According to r2SCAN+rVV10, gadolinium-doped tetragonal HfO2 (space group P42/nmc) with Gd on 6.25% of its cation sites and compensating vacancies on 1.56% of its O sites (clamped to the polar phase's (001) plane at 0% biaxial strain, in its own lowest orientation, one quasi-random Hf30Gd2O63 cell) (remark: the tetragonal cell is distorted, and is tetragonal only on average) has an effective coordination number of Gd of 7.4, a mean bond length of Gd of 2.349 Å, a mean bond length of Hf of 2.125 Å and a mean bond length of O of 2.134 Å.